With r2SCAN+rVV10+SOC, we obtain for a neutral missing Pd atom (v_Pd) (site 5 of 7) in BiPd14Pt (Amm2) (32-atom cell) a density of states N(E) averaged over approximately E_F ± 0.4 eV of 1.387 states/eV per atom.

With DFT-LDA, we obtain for Pb replacing In (Pb_In) (site 4 of 4) in InAgAu (P3m1) (1 in 16) a density of states N(E) averaged over approximately E_F ± 0.4 eV of 0.294 states/eV per atom.